rhombohedral Ti₆CSb (#148) was studied in HSE06, where its wavenumber of the lowest-lying optical phonon at the Brillouin zone centre (negative if imaginary) equals 93.68 cm^-1. Within Hartree-Fock, monoclinic KLa₂NbO₆ (#12) (+3% isotropic strain within the (010) plane) is found to have an atomic volume of 17.3 Å³ per atom. Ba2IrZnO6 (Fm-3m) was studied in MACE-MPA-0 (machine-learned potential) (remark: not the ground state), where its wavenumber of the lowest-lying optical phonon at the Brillouin zone centre (negative if imaginary) equals 81.02 cm^-1. Within HSE06, tetragonal MnAg₂AuS₄ (#121) is found to have a formation energy of -0.09 eV atom⁻¹. In2HfN2 (R-3m) was studied in BEEF-vdW, where its mh* (harmonic average over directions) equals 0.199 mₑ. monoclinic InAl₂GaP₂Sb₂ (#6) (lattice fixed to that of InAl₂GaAs₂Sb₂) was studied in HSE06, where its theoretical VBM–CBM gap equals 0.69 eV. Within PBEsol, tetragonal MoAgPt (#107) (remark: doubtful) is found to have an unscreened plasma frequency along c of 4.622 eV. tetragonal Hf₄SnPbAs₆ (#121) (lattice fixed to that of Hf₄PbGeAs₆) was studied in rev-vdW-DF2, where its mean density of states in a window of roughly ±0.4 eV centred on EF equals 0.394 states/eV per atom. tetragonal Zr₃GeO₈ (#121) (+2% isotropic strain within the (110) plane) was studied in r²SCAN, where its wavenumber of the lowest-lying optical phonon at the Brillouin zone centre (negative if imaginary) equals 109.2 cm^-1, its relative permittivity εr (electronic contribution, averaged over directions) equals 4.783 and its long-wavelength index of refraction (isotropic average) equals 2.187. cubic TaW₂Mo (#216) was studied in PBEsol, where its a-axis length equals 6.350 Å, its volumetric mass density equals 16.72 g/cc and its nearest-neighbor distance averaged over all atoms equals 2.750 Å. Within HSE06, cubic Ni₃AgN (#221) (-3% isotropic strain within the (001) plane) is found to have a magnetic moment per atom of 0.33 Bohr magnetons per atom. orthorhombic palladium(IV) fluoride (#43) was studied in PBEsol (remark: without LO-TO splitting), where its highest optical phonon frequency at Γ equals 660 cm^-1. CaCuMnGe2 (I-4m2) was studied in LDA, where its theoretical VBM–CBM gap equals 0.00 eV. Within HISS, hexagonal SnFe₃Ge₂ (#191) ([11-20] axis strained uniaxially by -1.5%) is found to have a mean density of states in a window of roughly ±0.2 eV centred on EF of 0.257 states/eV per atom, a spin polarisation near the Fermi level of 4.91 %, a largest single-site spin moment (m_max) of 2.945 μ_B, a strain energy Es of 2.367 meV atom⁻¹ and a tension-positive uniaxial stress of -3.222 GPa. orthorhombic In₅As₃O₃ (#25) was studied in SevenNet-l3i5 (machine-learned potential), where its G_VRH equals 12.82 GPa, its E_Hill equals 34.19 GPa, its ω_max(Γ) of the simulation cell equals 692.8 cm^-1, its Poisson's ratio (Voigt–Reuss–Hill average) equals 0.334, its isotropic aggregate VP equals 3.265 km s⁻¹ and its polycrystalline transverse sound velocity equals 1.632 km s⁻¹. CsSbCl6 (R-3) (-1.2% biaxial strain in the (0001) plane) was studied in r²SCAN, where its atomic volume equals 30.2 Å³ per atom. orthorhombic strontium scandate (#40) was studied in HSE06+BSE, where its Eb (lowest direct exciton) equals 0.713 eV and its n(589 nm) with excitonic effects equals 1.895. cubic NaLi₃ZrSe₄ (#215) was studied in PBEsol, where its electron effective mass equals 1.03 mₑ. tetragonal Ca₄GeAs (#123) (lattice fixed to that of Ca₄SnAs) was studied in PBEsol, where its mean density of states in a window of roughly ±0.2 eV centred on EF equals 0.487 states/eV per atom, its direction-averaged Drude plasma frequency equals 2.526 eV, its ab-plane unscreened plasma frequency equals 2.450 eV, its unscreened plasma frequency along c equals 2.672 eV, its bulk resistivity × MFP, directional mean equals 30.29 10⁻¹⁶ Ω m² and its resistivity–mean free path product in the basal plane equals 32.83 10⁻¹⁶ Ω m². Within r²SCAN0, tetragonal CaCu₂O₄ (#88) (lattice fixed to that of SrCu₂O₄) is found to have a theoretical lowest direct bandgap of 2.954 eV. Within rVV10, Bi4Se4IBr2Cl (Cm) is found to have a mh* (harmonic average over directions) of 1.411 mₑ, a G_VRH of 10.67 GPa, an E_Hill of 27.63 GPa, an ω_max(Γ) of the simulation cell of 169.9 cm^-1, a ΔH_mix relative to Bi₂Se₂IBr (Pm) and Bi₂Se₂BrCl (Pm) of 4.231 meV atom⁻¹ and a Poisson's ratio (Voigt–Reuss–Hill average) of 0.294. tetragonal CsRbCd₂P₂ (#99) (-0.8% isotropic strain within the (001) plane) was studied in PBEsol0+SOC, where its atomic volume equals 27.5 Å³ per atom. rhombohedral Zn₂SeTe (#160) (+1% isotropic strain within the (0001) plane) was studied in GLLB-SC, where its theoretical lowest direct bandgap equals 1.130 eV. In the lab, unstrained ZnSe0.5Te0.5 (alloy, F-43m) shows a band gap of 2.3 eV. ZrCo2Al (I4/mmm) was studied in PET-OMat-S (machine-learned potential), where its atomic volume equals 13.9 Å³ per atom.